Computed values

Task: estimate the HSE06 + SOC result for conduction electrons in Ti2Zn3O7 [Cmc2_1].
Answer: thermoelectric power (TEP) at 300 K with doping of 1e+18 per cubic centimetre -676 μV/K, thermoelectric power (TEP) at 300 K with doping of 1e+19 per cubic centimetre -479 μV/K, thermoelectric power (TEP) at 300 K with doping of 1e+20 per cubic centimetre -288 μV/K and thermoelectric power (TEP) at 300 K with doping of 1e+21 per cubic centimetre -140 μV/K